{"formula": "Ni8Al", "sg": "#139", "xc": "r²SCAN", "density of states within about 0.4 eV of the Fermi level [states/eV per atom]": 1.012, "spin polarisation near the Fermi level [%]": -62.71, "largest spin moment on one atom [μB]": 0.599}
{"formula": "W2S3Te", "sg": "R3m", "xc": "PET-MAD-S 1.6+D3(BJ) (machine-learned potential)", "shear modulus (Hill average) [GPa]": 33.63, "Young's modulus (Hill average) [GPa]": 84.37, "Poisson's ratio (Hill average)": 0.254}
{"formula": "CoPt2Ni", "sg": "#25", "case": "(110) face, 8.6 Å film", "xc": "r2SCAN+rVV10", "work function [eV]": 5.27}
{"formula": "LaAgOSe", "sg": "#129", "xc": "HSE06", "theoretical band gap [eV]": 2.16}
{"formula": "orthorhombic SiS2", "sg": "Ibam", "case": "I substituting for S, 1 in 24", "xc": "LDA", "remark": "doubtful: it includes the strain energy of another functional's geometry", "substitution energy [eV]": 1.88}
{"formula": "Ca2MgPd4Sb3", "sg": "#115", "xc": "HSE06", "density of states within about 0.4 eV of the Fermi level [states/eV per atom]": 0.356}
{"formula": "Rb2ReFCl5", "sg": "#107", "case": "S-for-Cl substitution (SCl) (site 1 of 2), 1 in 20", "xc": "HSE06", "theoretical widest gap near the Fermi level [eV]": 1.894, "theoretical gap between filled and empty levels [eV]": 1.894, "net spin moment of the cell [μB]": 9, "largest spin moment on one atom [μB]": 1.653}
{"formula": "ScNb2B6", "sg": "#191", "case": "(10-10) face, 13.9 Å film", "xc": "r2SCAN+D3(BJ)", "work function [eV]": 4.91}